DFT results

| Crystal | Symmetry | Method | Radius of the exciton by the Wannier-Mott model [Å] | Binding energy of the exciton by the Wannier-Mott model [eV] |
|---|---|---|---|---|
| Ga2Se5 | I4/m | the Wannier-Mott model (on r2SCAN's masses and permittivity) | 22.6 | 0.034 |